First-principles data

Within r2SCAN+rVV10, a-Te0.47Se0.34Ge0.19 (remark: a learned potential made the glass) is found to have a harmonic c_V at 500 K of 0.244 J/g·K and a harmonic c_V at 600 K of 0.245 J/g·K.